We ran GLLB-SC on SiGe (C2/m) (+1.5% biaxial strain in the (100) plane) and found that its theoretical direct band gap is 0.771 eV.